Computed values

crystal	case	theory	remark	incorporation energy E_inc (free-gas reference, negative means bound) [eV]	ΔZPE of dissolution [eV]
SiO₂ (amorphous, ordinary density, from bond switching)	one triplet O2 molecule, deepest energy well in a single cell, centered 3.02 Å from the closest atom of the undisturbed matrix, with a closest O–O contact of 3.02 Å	r²SCAN+rVV10	not checked against measurements; the glass is a bond-switching model; the search can miss sites where the gas takes an electron or reacts	-0.32	0.02